Calculations on Sc2InN (scandium indium nitride) (Cmcm, orthorhombic) with MS1 (remark: doubtful: it includes the strain energy of another functional's geometry) yield a formation energy of -1.19 eV/atom.

With PBEsol, we obtain for S on the O site (4-fold site) in BaCa2MgSi2O8 (P-3, trigonal) (dopant: S, 4.17%) a calculated widest gap near the Fermi level of 4.519 eV and a calculated gap between filled and empty levels of 4.519 eV.

Calculations on the (11-20) surface of V4InAlC2 (P-6m2) (5.9 Å film) with r²SCAN+D3(BJ)-ATM yield a work function of 4.00 eV.

Calculations on the (010) surface of NaNiO2 (P21/c) (7.5 Å film) with HSE06 yield a calculated band gap of 0.00 eV.

Calculations on ordered Ba1.5Sr1.5Mg (Immm, orthorhombic) with r²SCAN+SOC yield a density of states within about 0.2 eV of the Fermi level of 1.090 states/eV per atom.

With PBEsol, we obtain for a (110) slab of intermetallic CoPt5Ni4 (P4/mmm, tetragonal) (film thickness 7.6 Å) a surface energy of 2.45 J/m2.

Calculations on a (100) slab of intermetallic Ag4Cu (C2/m, monoclinic) (film thickness 9.4 Å) with LDA (remark: doubtful: the k-mesh, or the interpolation on it, may be too coarse) yield a work function of 4.57 eV.

Calculations on the (100) surface of AgSbS2 (P4mm) (11.0 Å film) with PBEsol yield a surface energy of 0.19 J/m2.